DFT results

crystal	symmetry	case	functional	remark	result
diamond cubic Si	-	B in an interstitial position (B_i), total spin moment of 0 μB in the +1 charge state and 1 μB in the 0 charge state	HISS	one charge is never the lowest (negative U); such values missed their lab check	E(q = +1, Req of q = 0) − E(q = +1, Req of q = +1) 0.74 eV; Huang–Rhys factor on the q = +1 potential energy surface, starting from the q = 0 structure 26; accepting-mode phonon energy ħΩ for charge state +1, along the +1/0 configuration coordinate 28 meV; accepting-mode phonon energy ħΩ for charge state 0, along the +1/0 configuration coordinate 23 meV; FWHM at 0 K of the luminescence from hole capture by a centre of charge 0 0.17 eV
corundum (Al2O3)	-	Ir substitutional on Al (Ir_Al), total spin moment of 3 μB in the +3 charge state and 2 μB in the +2 charge state	HISS	such values missed their lab check	E(q = +3, Req of q = +2) − E(q = +3, Req of q = +3) 1.04 eV; Huang–Rhys factor on the q = +3 potential energy surface, starting from the q = +2 structure 13; accepting-mode phonon energy ħΩ for charge state +3, along the +3/+2 configuration coordinate 70 meV; E(q = +2, Req of q = +3) − E(q = +2, Req of q = +2) 1.07 eV; Huang–Rhys factor on the q = +2 potential energy surface, starting from the q = +3 structure 13; accepting-mode phonon energy ħΩ for charge state +2, along the +3/+2 configuration coordinate 71 meV
monoclinic HfO2	-	Te substitutional on O (Te_O), O site in a shell of 3 Hf, mean radius 2.08 Å, charge states 0 and -1 with net moments of 0 μB and 1 μB respectively	r2SCAN	from an extrapolated curve; such values missed their lab check	E(q = -1, Req of q = 0) − E(q = -1, Req of q = -1) 0.59 eV; Huang–Rhys factor on the q = -1 potential energy surface, starting from the q = 0 structure 17
beta-Si3N4	-	Mn substitutional on Si (Mn_Si), total spin moment of 3 μB in the 0 charge state and 4 μB in the -1 charge state	HSE06	such values missed their lab check	E(q = 0, Req of q = -1) − E(q = 0, Req of q = 0) 0.78 eV; Huang–Rhys factor on the q = 0 potential energy surface, starting from the q = -1 structure 11; accepting-mode phonon energy ħΩ for charge state 0, along the 0/-1 configuration coordinate 60 meV; E(q = -1, Req of q = 0) − E(q = -1, Req of q = -1) 0.85 eV; Huang–Rhys factor on the q = -1 potential energy surface, starting from the q = 0 structure 12; accepting-mode phonon energy ħΩ for charge state -1, along the 0/-1 configuration coordinate 60 meV
β-Ga2O3	-	As substitutional on O (As_O), O site in a shell of 3 Ga, mean radius 1.91 Å, charge states +2 and +1 with net moments of 1 μB and 0 μB respectively, the +1 state being metastable	HISS	one charge is never the lowest (negative U); such values missed their lab check	E(q = +2, Req of q = +1) − E(q = +2, Req of q = +2) 1.21 eV; Huang–Rhys factor on the q = +2 potential energy surface, starting from the q = +1 structure 38; accepting-mode phonon energy ħΩ for charge state +2, along the +2/+1 configuration coordinate 27 meV; E(q = +1, Req of q = +2) − E(q = +1, Req of q = +1) 1.22 eV; Huang–Rhys factor on the q = +1 potential energy surface, starting from the q = +2 structure 37; accepting-mode phonon energy ħΩ for charge state +1, along the +2/+1 configuration coordinate 28 meV
4H-SiC	-	Si vacancy (V_Si), quasi-cubic (k) Si site, total magnetic moment 3 μB for q = -1 and 2 μB for q = -2, metastable configuration for q = -1	r2SCAN	such values missed their lab check	E(q = -1, Req of q = -2) − E(q = -1, Req of q = -1) 0.29 eV; Huang–Rhys factor on the q = -1 potential energy surface, starting from the q = -2 structure 3.9; accepting-mode phonon energy ħΩ for charge state -1, along the -1/-2 configuration coordinate 64 meV; E(q = -2, Req of q = -1) − E(q = -2, Req of q = -2) 0.28 eV; Huang–Rhys factor on the q = -2 potential energy surface, starting from the q = -1 structure 3.6; accepting-mode phonon energy ħΩ for charge state -2, along the -1/-2 configuration coordinate 67 meV
wurtzite GaN	-	Re substitutional on Ga (Re_Ga), total spin moment of 1 μB in the +3 charge state and 2 μB in the +2 charge state	r2SCAN	such values missed their lab check	E(q = +3, Req of q = +2) − E(q = +3, Req of q = +3) 0.52 eV; Huang–Rhys factor on the q = +3 potential energy surface, starting from the q = +2 structure 9.4; accepting-mode phonon energy ħΩ for charge state +3, along the +3/+2 configuration coordinate 49 meV; E(q = +2, Req of q = +3) − E(q = +2, Req of q = +2) 0.55 eV; Huang–Rhys factor on the q = +2 potential energy surface, starting from the q = +3 structure 9.8; accepting-mode phonon energy ħΩ for charge state +2, along the +3/+2 configuration coordinate 50 meV
α-quartz SiO2	P3_221	O vacancy paired with a B substitutional on Si (V_O–B_Si), total spin moment of 1 μB in the 0 charge state and 0 μB in the -1 charge state	HISS	the pair isn't bound at some charges; such values missed their lab check	E(q = 0, Req of q = -1) − E(q = 0, Req of q = 0) 3.24 eV; E(q = -1, Req of q = 0) − E(q = -1, Req of q = -1) 1.94 eV
diamond-cubic Ge	-	substitutional Fe (Fe_Ge), total magnetization (μB): 2 for q = 0, 3 for q = -1, metastable minimum for q = -1	HSE06	the spin is unsure; may be a broken-symmetry spin state; depends on the cell's size; such values missed their lab check	E(q = 0, Req of q = -1) − E(q = 0, Req of q = 0) 0.03 eV; Huang–Rhys factor on the q = 0 potential energy surface, starting from the q = -1 structure 3.8; accepting-mode phonon energy ħΩ for charge state 0, along the 0/-1 configuration coordinate 7 meV; E(q = -1, Req of q = 0) − E(q = -1, Req of q = -1) 0.04 eV; Huang–Rhys factor on the q = -1 potential energy surface, starting from the q = 0 structure 4.2; accepting-mode phonon energy ħΩ for charge state -1, along the 0/-1 configuration coordinate 10 meV
HfZrO4	Pc	Zr vacancy (V_Zr), total magnetization (μB): 1 for q = -3, 0 for q = -4, metastable minimum for q = -4	DD-r2SCAN	one charge is never the lowest (negative U); such values missed their lab check	E(q = -3, Req of q = -4) − E(q = -3, Req of q = -3) 1.55 eV; Huang–Rhys factor on the q = -3 potential energy surface, starting from the q = -4 structure 43; accepting-mode phonon energy ħΩ for charge state -3, along the -3/-4 configuration coordinate 32 meV; E(q = -4, Req of q = -3) − E(q = -4, Req of q = -4) 1.73 eV; Huang–Rhys factor on the q = -4 potential energy surface, starting from the q = -3 structure 45; accepting-mode phonon energy ħΩ for charge state -4, along the -3/-4 configuration coordinate 34 meV